Q: What does r2SCANh give for Sr3VHO4 (Pmmm)?
A: The V/N is 13.9 Å3/atom.